2H-aluminum nitride, Ir at the Al position, net spin 2 μB at charge -2 and 1 μB at charge -3, in a metastable form at charge -3 by DFT-HSE06 (remark: such barriers missed their lab check, and real ones can be far lower) -> ΔE_b for electron capture, q = -2 (classical, from potential energy curves along the configuration coordinate) 0.03 eV, Marcus barrier for conduction-band electron capture by the -2 charge state 0.03 eV
wurtzite gallium(III) nitride [P6_3mc], Ca at the Ga position neighboring Si at the Ga position, net spin 1 μB at charge +1 and 0 μB at charge 0 by DD-r²SCAN (remark: such barriers missed their lab check, and real ones can be far lower) -> ΔE_b for electron capture, q = +1 (classical, from potential energy curves along the configuration coordinate) 2.31 eV
beta-silicon nitride, O interstitial neighboring the O interstitial, net spin 0 μB at charge -2 and 1 μB at charge -3, in a metastable form at charge -2 by DD-r²SCAN (remark: a lower electronic state was found; one charge is never the lowest (negative U); the pair isn't bound at some charges; from an extrapolated curve; such barriers missed their lab check, and real ones can be far lower) -> ΔE_b for electron capture, q = -2 (classical, from potential energy curves along the configuration coordinate) 0.09 eV, Marcus barrier for conduction-band electron capture by the -2 charge state 0.01 eV
cubic yttria, Zn at the Y position, on the Y site with 6 O neighbours at a mean 2.28 Å, net spin 1 μB at charge -2 and 0 μB at charge -3 by DFT-HSE06 (remark: it has rearranged away from the named sites; one charge is never the lowest (negative U); such barriers missed their lab check, and real ones can be far lower) -> ΔE_b for electron capture, q = -2 (classical, from potential energy curves along the configuration coordinate) 0.16 eV, Marcus barrier for conduction-band electron capture by the -2 charge state 0.14 eV